Calculated properties

| formula | space group | functional | room-temperature resistivity [uOhm cm] |
|---|---|---|---|
| trigonal Zr6N | P-31m | r²SCAN | 89.9 |
| monoclinic ScZr2Te4 | C2/m | PBEsol | 124.3 |
| orthorhombic Nb6GaC4 | Cmcm | r²SCAN | 57.2 |
| tetragonal BiSc2O2 | I4/mmm | PBEsol | 35.0 |
| NiRhSn4 | P4/mmm | r²SCAN | 14.2 |
| hexagonal ZrReSi | P-62m | r²SCAN | 47.2 |
| rhombohedral Sr2Pd2Au15 | R-3m | r²SCAN | 12.9 |
| CsCl-type ScRu | - | r²SCAN | 6.6 |
| orthorhombic ordered Mg0.5Zn0.5Ga | Pnma | r²SCAN | 17.6 |
| monoclinic Ba2Ni5Si4 | C2/m | r²SCAN | 69.8 |
| HoPt4 | Cmmm | r²SCAN | 24.9 |
| trigonal ZrTa2C3 | P-3m1 | PBEsol | 16.8 |
| Er3Ni3Cu | Cmcm | r²SCAN | 46.3 |
| monoclinic LaZnAl | C2/m | PBEsol | 51.2 |
| orthorhombic RhCuGa2 | Cmme | PBEsol | 27.1 |
| Ba3Ag3Zn | Cmcm | r²SCAN | 140.8 |